Calculated properties

Formula; Space group; Theory; Result
Pu2La2O7; Fd-3m; r²SCAN+U; magnetisation 0.54 T
PuNpY2O8; Pmmm; DFT-r2SCAN; magnetisation 0.39 T
Pt6Rh5Cr; Immm; DFT-r2SCAN; "magnetisation 0.062 T; spin polarisation at Fermi level -9 %"
Ba2PuSbO6; I4/m; DFT-r2SCAN; magnetisation 0.37 T
Co3Mn5O16; Cm; r²SCAN+U; magnetisation 0.099 T
NiLiCs2F6; C2/m; r²SCAN+U; magnetisation 0.070 T
Zn2Ca3Ba; C2/m; DFT-r2SCAN; "magnetisation 0.013 T; spin polarisation at Fermi level 2 %"
Ti2Sc; Pmmn; DFT-r2SCAN; "magnetisation 0.041 T; spin polarisation at Fermi level 4 %"
GaInHfSc; P4mm; DFT-r2SCAN; "magnetisation 0.088 T; spin polarisation at Fermi level 27 %"
MoY3O7; C2221; r²SCAN+U; magnetisation 0.081 T
NpMn3O6F2; C2/m; r²SCAN+U; magnetisation 1.10 T
RuCuTeO6; C2/c; DFT-r2SCAN; "magnetisation 0.35 T; spin polarisation at Fermi level -100 %"
NiBiF6; P312; r²SCAN+U; "magnetisation 0.12 T; spin polarisation at Fermi level -63 %"
IrK2H2F8; P21/c; DFT-r2SCAN; magnetisation 0.063 T
Al2Ni9Si; P4/mmm; DFT-r2SCAN; "magnetisation 0.19 T; spin polarisation at Fermi level -67 %"
Cu3Rh2Y; P6/mmm; DFT-r2SCAN; "magnetisation 0.098 T; spin polarisation at Fermi level -42 %"
Ba7IrB6O18; R-3; DFT-r2SCAN; magnetisation 0.025 T
Ce4MoO10; R-3m; r²SCAN+U; magnetisation 0.12 T
CrIr2Pt; P4/mmm; DFT-r2SCAN; "magnetisation 0.40 T; spin polarisation at Fermi level 53 %"
InAuNi4; F-43m; DFT-r2SCAN; "magnetisation 0.23 T; spin polarisation at Fermi level -45 %"
Ru2FeSr6O12; C2/m; r²SCAN+U; "magnetisation 0.40 T; spin polarisation at Fermi level -100 %"
CrMn3O6; R-3; r²SCAN+U; magnetisation 1.70 T
FeCrVNb; F-43m; DFT-r2SCAN; "magnetisation 0.23 T; spin polarisation at Fermi level 21 %"
YbPbF7; P21; DFT-r2SCAN; magnetisation 0.086 T
Pu2CrCs2S6; C2/m; r²SCAN+rVV10; "magnetisation 0.44 T; spin polarisation at Fermi level 100 %"
SnMn2NiO6; P1; r²SCAN+U; magnetisation 0.65 T
Pt5Co; C2/m; DFT-r2SCAN; "magnetisation 0.49 T; spin polarisation at Fermi level -28 %"
Cs4O2F3; C2/c; r²SCAN+rVV10; magnetisation 0.052 T
CuFe2P3O12; C2/c; r²SCAN+U; "magnetisation 0.44 T; spin polarisation at Fermi level 59 %"
PuAgLiBr6; P-31c; r²SCAN+U; magnetisation 0.18 T
ZnNiTiO9P2; Pnma; r²SCAN+U; magnetisation 0.14 T
Ni15Fe2Ca2; R-3m; DFT-r2SCAN; "magnetisation 0.72 T; spin polarisation at Fermi level -67 %"